Computed values

Task: estimate the RPBE-D3//r2SCAN+rVV10 result for AlN(0001) with NH2 on three of every four top Al atoms and NH3 on the fourth, with adsorbed Si2Cl6 (molecular adsorption, coverage 1.00 nm⁻²) (remark: not checked against measurements; the slab has an unscreened polarization field; at best metastable, as a reacted form is lower in r2SCAN+rVV10).
Answer: adsorption energy, negative when adsorption is favourable -0.50 eV

Q: What does r²SCAN give for a free-standing 0.87 nm thick (111) film of TiSi2 (Fddd) (with a the shortest axis and c the longest, 14 atomic layers, both faces Si-terminated and cut 0.28 Å above the next Si layer) (remark: partly reconstructed from the ideal cut)?
A: The relaxed interlayer distance between layers 1 and 2 from the top is 0.335 Å, the relaxed interlayer distance between layers 2 and 3 from the top is 1.032 Å and the relaxed interlayer distance between layers 3 and 4 from the top is 0.139 Å.

Q: What does GGA-PBEsol give for diffusion of the Ge(Y)-V(Y) complex in cubic yttrium sesquioxide (Ia-3) (path: the lowest for long-range travel, charge -2) (remark: a rival form or path lies close; not checked against measurements)?
A: The volume of migration, defined as +∂Em/∂p is -2.0 Å3, the strain derivative of the migration barrier for biaxial strain in the (001) plane (tensile positive), minimum over orientations is -125 meV/%, the strain derivative of the migration barrier for biaxial strain in the (001) plane (tensile positive), maximum over orientations is 132 meV/%, the minimum strain derivative of the migration barrier over orientations, uniaxial stress along [110] (tensile strain positive) is -79 meV/% and the maximum strain derivative of the migration barrier over orientations, uniaxial stress along [110] (tensile strain positive) is 77 meV/%.

Q: What does HSE06-D3(BJ)//r2SCAN+rVV10 give for the reaction O-H* + MoO2(acac)2 → O-MoO2(acac)* + Hacac (MoO2(acac)2 = bis(acetylacetonato)dioxomolybdenum) on a-TiO2 (4.1 OH/nm²) (in-plane cell area 1.46 nm²) (remark: r2SCAN+rVV10 missed its lab check on barriers; a lower path may exist; one patch of a glass that a learned potential made; the saddle may be that of another motion)?
A: The saddle-point energy relative to the isolated reactants is -1.08 eV.

Task: estimate the r²SCAN result for F occupying the oxygen site in amorphous 4:1:1 In-Ga-Zn oxide (at the oxygen site with four indium nearest neighbours at 2.12, 2.15, 2.17 and 2.20 Å prior to defect formation) (remark: a learned potential made the glass; not checked against measurements; one site in one model).
Answer: reaction energy Er for occupying the vacant O site from ½F2 (charge state going from 0 to +1, electron chemical potential at the CBM, negative if downhill) -4.94 eV and reaction energy Er for occupying the vacant O site from ½F2 (charge state going from +2 to +1, electron chemical potential at the CBM, negative if downhill) -3.45 eV

Q: What does r²SCAN give for an O atom (bonded to 3 In and 1 Ga; 3.38 Å from the defect) at an O vacancy holding two H (charge 0; as two H on metals; the missing O was bonded to 2 In and 2 Zn; nearest metals Zn at 2.0 Å, In at 2.1 Å, In at 2.2 Å, Zn at 2.5 Å and Zn at 3.4 Å) in amorphous InGaZnO_x (In/Ga/Zn molar ratio 2/1/1) (remark: such values missed their lab check; a learned potential made the glass)?
A: The ¹⁷O quadrupolar coupling constant C_Q is -3.62 MHz and the asymmetry parameter η of the electric field gradient tensor is 0.11.

Task: estimate the GGA-PBEsol result for zinc blende AlN co-doped with 16.7% Mg and 16.7% Zr on the cation sites (zero external stress, random alloy modelled by one Al32Mg8Zr8N48 SQS) (remark: not checked against measurements).
Answer: energy relative to the wurtzite phase 58.8 meV per formula unit

Q: What does transition-state theory on optB88-vdW//r2SCAN+rVV10 give for tricarbonyl(2,3-dimethylbutadiene)ruthenium adsorbed on a full inhibitor layer of trimethoxy(propyl)silane (bound by Si(nPr)(OMe)3 + H* → SiC5H13O2* + CH4O; 2.8 per nm²) on amorphous SiO2 with 4.1 OH per nm² (1.45 nm² cell, gas at 10 Pa) (remark: not checked against measurements; one patch of a glass that a learned potential made; the slab has a lower form; with estimated vibrations)?
A: The common logarithm of the fraction of sites occupied by the intact molecule at equilibrium at 250 °C, disregarding reactions is -7.9.

Q: What does rev-vdW-DF2 give for the CH3CH2CH/HfSi(210) adsorption system (Si-terminated surface, crystal axes chosen so that b < c < a)?
A: The nearest surface Si distance from adsorbate C is 1.91 Å, the nearest surface Hf distance from adsorbate C is 2.33 Å, the nearest surface Hf distance from adsorbate H is 2.15 Å, the maximum C–H bond distance in the adsorbate is 1.15 Å and the C–C bond length in the adsorbate is 1.53 Å.

Q: What does transition-state theory on ωB97M(2)//ωB97M-V give for the gas-phase reaction WO2(OtBu)2 → WO2(OH)(OtBu) + Me2C=CH2 (remark: not checked against measurements)?
A: The log10 of the high-pressure-limit rate constant in s⁻¹ at 200 °C is -6.3, the log10 of the high-pressure-limit rate constant in s⁻¹ at 300 °C is -2.8 and the log10 of the high-pressure-limit rate constant in s⁻¹ at 400 °C is -0.3.

Task: estimate the HSE06 on r2SCAN geometries result for an O atom (bonded to 1 In and 3 Zn; 3.95 Å from the defect) at an O vacancy (charge +2; the missing O was bonded to 1 In and 3 Zn; nearest metals Zn at 2.0 Å, Zn at 2.3 Å, In at 2.4 Å, Zn at 2.6 Å and Zn at 3.3 Å) in amorphous InGaZnO_x (In/Ga/Zn molar ratio 1/1/4) (remark: such values missed their lab check; a learned potential made the glass).
Answer: ¹⁷O quadrupolar coupling constant C_Q -2.50 MHz

Task: estimate the PBEsol on HSE06 geometries result for the In vacancy (V(In)) in cubic diindium trioxide (charge 0, spin 1/2, on the In site with 6 O at a mean 2.19 Å, about C2 symmetry, nucleus: In with 6 O at 2.10 to 2.31 Å, 4.47 Å from the atom with the most spin, mean of 2 alike).
Answer: ¹¹⁵In nuclear quadrupole coupling constant 176 MHz and local spin population from Voronoi analysis 0.000 electrons